Simulation summary

TiSi2, (001) film, about 11 Å thick
functional: SCAN
calculated electronic band gap: 0.0 eV

SnHfO3 [R-3], sheet, 2 layers
functional: HSE06@PBE
calculated electronic band gap: 3.5 eV